Calculated properties

Crystal	Symmetry	observed	Functional	Remark	Formation energy per atom [eV atom⁻¹]
InAlSb2	P-4m2	-	MACE-MPA-0 (machine-learned potential)	-	-0.14
Br3Cl3Ir2	Pm, No. 6	-	LDA	doubtful: it includes the strain energy of another functional's geometry	-0.57
CaZrO3 (calcium zirconium trioxide)	I4/mcm, No. 140	CaZrO3 (perovskite, Pnma): formation enthalpy = -1766.9 kJ/mol (298.15 K)	PW91	doubtful: it includes the strain energy of another functional's geometry	-3.32
C3Ta2Zr	C2/c, No. 15	-	PET-MAD-S 1.6 (machine-learned potential)	-	-0.85